Computed values

Q: What does transition-state theory on r2SCAN+rVV10 give for the etch step (*O)SiF3 + HBr(g) → *OH + SiBrF3(g) (HBr breaking the last Si-O back bond; once the site has reacted with 2 HF) on (101)-oriented α-cristobalite SiO2 with 4.9 single surface silanol groups per square nanometer (1.63 nm² cell) (remark: this method missed its lab check on barriers; a higher saddle may lie on the way; the saddle covers only a later part of the step)?
A: The decadic logarithm of the barrier-crossing frequency per vacant site in s⁻¹ from the gas at 1 Torr and 25 °C is -15.0, the decadic logarithm of the barrier-crossing frequency per vacant site in s⁻¹ from the gas at 1 Torr and 250 °C is -7.8, the decadic logarithm of the barrier-crossing frequency per vacant site in s⁻¹ from the gas at 1 Torr and 600 °C is -3.9, the log₁₀ k at 25 °C (barrier crossing from the start of the path, k in s⁻¹) is -10.1, the log₁₀ k at 250 °C (barrier crossing from the start of the path, k in s⁻¹) is -0.2 and the log₁₀ k at 600 °C (barrier crossing from the start of the path, k in s⁻¹) is 5.2.